{"formula": "monoclinic InGaAlN₃", "sg": "Cm, monoclinic", "case": "neutral In_Ga defect (site 1 of 2), periodic cell with 36 atoms", "xc": "DFT-PBE", "mean outward shift of the defect site's first shell of neighbours [Å]": 0.150, "largest shift of a host atom [Å]": 0.160}